SnZrMg2O6 [#146]; MACE-MPA-0 (machine-learned potential); average volume per atom 11.8 Å3/atom